At the DFT-LDA level, ordered Sc0.5Ga0.5N (space group R-3m) shows a modulus of rigidity (Hill average) of 133.7 GPa, a Young's modulus (Voigt–Reuss–Hill average) of 339.4 GPa, an elastic stiffness constant C11 of 478.7 GPa, an elastic stiffness constant C12 of 148.9 GPa and an elastic stiffness constant C13 of 124.9 GPa.
At the DFT (PBEsol) level, MoSi2Zr (space group R-3m) (using the ZrTaSi2 cell parameters) shows a DOS within ~0.2 eV of EF of 0.638 states/eV per atom, a mean Fermi speed of 3.312 10⁵ m/s, a modulus of rigidity (Hill average) of 42.51 GPa, a Young's modulus (Voigt–Reuss–Hill average) of 114.6 GPa, an elastic stiffness constant C11 of 188.1 GPa and an elastic stiffness constant C12 of 83.22 GPa.